Computed values

Calculations on triclinic C10H24AlNO in P-1, no. 2 with r2SCAN + SOC yield an energy separation of the spin-split valence bands of 0.00 meV, a VB spin-splitting coefficient α of 0.00 eV Å, an energy separation of the spin-split conduction bands of 0.00 meV and a k-linear conduction-band spin-splitting coefficient of 0.00 eV Å. Calculations on monoclinic LaAsO3 in P2_1/m, no. 11 with r2SCAN + SOC yield an energy separation of the spin-split valence bands of 0.00 meV, a VB spin-splitting coefficient α of 0.00 eV Å, an energy separation of the spin-split conduction bands of 0.00 meV and a k-linear conduction-band spin-splitting coefficient of 0.00 eV Å. With r2SCAN + SOC, we obtain for brownmillerite Ca2Al2O5 an energy separation of the spin-split valence bands of 0.00 meV and an energy separation of the spin-split conduction bands of 0.00 meV. Calculations on monoclinic ScOI in C2/m, no. 12 with r2SCAN + SOC yield an energy separation of the spin-split valence bands of 0.00 meV, a VB spin-splitting coefficient α of 0.00 eV Å, an energy separation of the spin-split conduction bands of 0.00 meV and a k-linear conduction-band spin-splitting coefficient of 0.00 eV Å. With r2SCAN + SOC, we obtain for rhombohedral Cs2HfTe3O12 in R-3m, no. 166 an energy separation of the spin-split valence bands of 0.00 meV, a VB spin-splitting coefficient α of 0.00 eV Å, an energy separation of the spin-split conduction bands of 0.00 meV and a k-linear conduction-band spin-splitting coefficient of 0.00 eV Å. With r2SCAN + SOC, we obtain for monoclinic C5H4BrClCuN in P2_1/c, no. 14 an energy separation of the spin-split valence bands of 0.00 meV, a VB spin-splitting coefficient α of 0.00 eV Å, an energy separation of the spin-split conduction bands of 0.00 meV and a k-linear conduction-band spin-splitting coefficient of 0.00 eV Å. Calculations on NiIn10S10 in Pbam with r2SCAN + SOC yield an energy separation of the spin-split valence bands of 0.00 meV, a VB spin-splitting coefficient α of 0.00 eV Å, an energy separation of the spin-split conduction bands of 0.00 meV and a k-linear conduction-band spin-splitting coefficient of 0.00 eV Å. With r2SCAN + SOC, we obtain for orthorhombic Ba2NbMoN5 in Cmc2_1, no. 36 an energy separation of the spin-split valence bands of 37 meV, an energy separation of the spin-split conduction bands of 13 meV and a k-linear conduction-band spin-splitting coefficient of 0.31 eV Å. Calculations on NaSn2(PO4)3 in R-3c with r2SCAN + SOC yield an energy separation of the spin-split valence bands of 0.00 meV, a VB spin-splitting coefficient α of 0.00 eV Å, an energy separation of the spin-split conduction bands of 0.00 meV and a k-linear conduction-band spin-splitting coefficient of 0.00 eV Å. Calculations on monoclinic Sr4SbAsI2 in P2/m, no. 10 with r2SCAN + SOC yield an energy separation of the spin-split valence bands of 0.00 meV, a VB spin-splitting coefficient α of 0.00 eV Å, an energy separation of the spin-split conduction bands of 0.00 meV and a k-linear conduction-band spin-splitting coefficient of 0.00 eV Å. Calculations on triclinic C20H18I2N2O6Pd in P-1, no. 2 with r2SCAN + SOC yield an energy separation of the spin-split valence bands of 0.00 meV, a VB spin-splitting coefficient α of 0.00 eV Å, an energy separation of the spin-split conduction bands of 0.00 meV and a k-linear conduction-band spin-splitting coefficient of 0.00 eV Å. With r2SCAN + SOC, we obtain for Y3AsSe6 in Cmc21 an energy separation of the spin-split valence bands of 36 meV, an energy separation of the spin-split conduction bands of 0.00 meV and a k-linear conduction-band spin-splitting coefficient of 0.07 eV Å. With r2SCAN + SOC, we obtain for triclinic ordered KSe0.5S2.5 in P1, no. 1 an energy separation of the spin-split valence bands of 0.00 meV, a VB spin-splitting coefficient α of 0.06 eV Å and an energy separation of the spin-split conduction bands of 71 meV. Calculations on tetragonal YBiO2F2 in P-4m2, no. 115 with r2SCAN + SOC yield an energy separation of the spin-split valence bands of 0.00 meV, an energy separation of the spin-split conduction bands of 190 meV and a k-linear conduction-band spin-splitting coefficient of 1.3 eV Å. With r2SCAN + SOC, we obtain for rhombohedral Rb2KMg3H9 in R-3m, no. 166 an energy separation of the spin-split valence bands of 0.00 meV, a VB spin-splitting coefficient α of 0.00 eV Å, an energy separation of the spin-split conduction bands of 0.00 meV and a k-linear conduction-band spin-splitting coefficient of 0.00 eV Å. Calculations on orthorhombic Cs2SrBrCl3 in Immm, no. 71 with r2SCAN + SOC yield an energy separation of the spin-split valence bands of 0.00 meV, a VB spin-splitting coefficient α of 0.00 eV Å, an energy separation of the spin-split conduction bands of 0.00 meV and a k-linear conduction-band spin-splitting coefficient of 0.00 eV Å. Calculations on Ruddlesden-Popper Ba2PbO4 in I4/mmm with r2SCAN + SOC yield an energy separation of the spin-split valence bands of 0.00 meV, a VB spin-splitting coefficient α of 0.00 eV Å, an energy separation of the spin-split conduction bands of 0.00 meV and a k-linear conduction-band spin-splitting coefficient of 0.00 eV Å. Calculations on triclinic Zn3In2O6 in P1, no. 1 with r2SCAN + SOC yield an energy separation of the spin-split valence bands of 0.00 meV, a VB spin-splitting coefficient α of 0.06 eV Å and an energy separation of the spin-split conduction bands of 0.00 meV. Calculations on orthorhombic SiO2 in Pna2_1, no. 33 with r2SCAN + SOC yield an energy separation of the spin-split valence bands of 8 meV, a VB spin-splitting coefficient α of 0.05 eV Å and an energy separation of the spin-split conduction bands of 0.00 meV. With r2SCAN + SOC, we obtain for BaCuGaP2 in C2/m an energy separation of the spin-split valence bands of 0.00 meV, a VB spin-splitting coefficient α of 0.00 eV Å, an energy separation of the spin-split conduction bands of 0.00 meV and a k-linear conduction-band spin-splitting coefficient of 0.00 eV Å. With r2SCAN + SOC, we obtain for rhombohedral BaSrNF in R3m, no. 160 an energy separation of the spin-split valence bands of 76 meV, an energy separation of the spin-split conduction bands of 0.00 meV and a k-linear conduction-band spin-splitting coefficient of 0.14 eV Å. Calculations on triclinic C8H11N3O4Zn in P-1, no. 2 with r2SCAN + SOC yield an energy separation of the spin-split valence bands of 0.00 meV, a VB spin-splitting coefficient α of 0.00 eV Å, an energy separation of the spin-split conduction bands of 0.00 meV and a k-linear conduction-band spin-splitting coefficient of 0.00 eV Å. Calculations on SrHfBr6 in C2/m with r2SCAN + SOC yield an energy separation of the spin-split valence bands of 0.00 meV, a VB spin-splitting coefficient α of 0.00 eV Å, an energy separation of the spin-split conduction bands of 0.00 meV and a k-linear conduction-band spin-splitting coefficient of 0.00 eV Å. Calculations on trigonal CsHgIrF6 in P312, no. 149 with r2SCAN + SOC yield an energy separation of the spin-split valence bands of 170 meV, an energy separation of the spin-split conduction bands of 9 meV and a k-linear conduction-band spin-splitting coefficient of 0.19 eV Å. Calculations on Na3Bi2SbS6 in C2/m with r2SCAN + SOC yield an energy separation of the spin-split valence bands of 0.00 meV, a VB spin-splitting coefficient α of 0.00 eV Å, an energy separation of the spin-split conduction bands of 0.00 meV and a k-linear conduction-band spin-splitting coefficient of 0.00 eV Å. With r2SCAN + SOC, we obtain for monoclinic C14H12N2O2 in P2_1/c, no. 14 an energy separation of the spin-split valence bands of 0.00 meV, a VB spin-splitting coefficient α of 0.00 eV Å, an energy separation of the spin-split conduction bands of 0.00 meV and a k-linear conduction-band spin-splitting coefficient of 0.00 eV Å. With r2SCAN + SOC, we obtain for tetragonal In2AlP3 in I-4m2, no. 119 an energy separation of the spin-split valence bands of 0.00 meV and an energy separation of the spin-split conduction bands of 0.00 meV. With r2SCAN + SOC, we obtain for monoclinic KMgBr2Cl in P2_1/m, no. 11 an energy separation of the spin-split valence bands of 0.00 meV, a VB spin-splitting coefficient α of 0.00 eV Å, an energy separation of the spin-split conduction bands of 0.00 meV and a k-linear conduction-band spin-splitting coefficient of 0.00 eV Å. With r2SCAN + SOC, we obtain for orthorhombic BiAlGeO5 in Pbam, no. 55 an energy separation of the spin-split valence bands of 0.00 meV, a VB spin-splitting coefficient α of 0.00 eV Å, an energy separation of the spin-split conduction bands of 0.00 meV and a k-linear conduction-band spin-splitting coefficient of 0.00 eV Å. Calculations on monoclinic Tl2YBiSe4 in P2/m, no. 10 with r2SCAN + SOC yield an energy separation of the spin-split valence bands of 0.00 meV, a VB spin-splitting coefficient α of 0.00 eV Å, an energy separation of the spin-split conduction bands of 0.00 meV and a k-linear conduction-band spin-splitting coefficient of 0.00 eV Å. With r2SCAN + SOC, we obtain for AgGa5Se8 in P-42m an energy separation of the spin-split valence bands of 0.00 meV, an energy separation of the spin-split conduction bands of 0.00 meV and a k-linear conduction-band spin-splitting coefficient of 0.09 eV Å. Calculations on C4H6Cl4N2Te in P-1 with r2SCAN + SOC yield an energy separation of the spin-split valence bands of 0.00 meV, a VB spin-splitting coefficient α of 0.00 eV Å, an energy separation of the spin-split conduction bands of 0.00 meV and a k-linear conduction-band spin-splitting coefficient of 0.00 eV Å.